Calculated properties

Within HSE12s, the (101) facet of W3RuIr2 (P4/mmm) (slab thickness = 10.7 Å) is found to have an E_vac − E_F of 4.58 eV.